First-principles data

## amorphous In<sub>2</sub>O<sub>3</sub> (a-In<sub>2</sub>O<sub>3</sub>), metal atom (of those within 4 Å) whose 1s level changes most at an O vacancy (charge +2)
HSE06 ΔSCF on r²SCAN geometries results
remark: not checked against measurements; a learned potential made the glass; some sites aren't minima in HSE06; some sites include a lasting rearrangement of the glass
scatter (1σ) of the core-level In 3d binding-energy shift (over 29 sites where that is In): 0.25 eV

## non-crystalline In-Ga oxide of metal composition In:Ga = 2:1, nearest metal to an H on metal at an O vacancy holding one H (charge -1; with two electrons trapped on metals)
r²SCAN ΔSCF results
remark: not checked against measurements; a learned potential made the glass; most sites may ionize in a larger cell; some sites include a lasting rearrangement of the glass; most sites are probably less stable than at charge +1
scatter (1σ) of the core-level In 3d binding-energy shift (over 8 sites where that is In): 0.36 eV

## amorphous InGaZnO4 of low density (5.53 g/cm³), metal with a share of the trapped electrons at an O vacancy holding one H (charge -1; with two electrons trapped on metals)
r²SCAN ΔSCF results
remark: not checked against measurements; a learned potential made the glass; some sites may ionize in a larger cell; some sites aren't minima in HSE06; some sites include a lasting rearrangement of the glass; most sites are probably less stable than at charge +1
scatter (1σ) of the core-level In 3d binding-energy shift (over 32 sites where that is In): 0.28 eV
scatter (1σ) of the core-level Zn 2p binding-energy shift (over 12 sites where that is Zn): 0.39 eV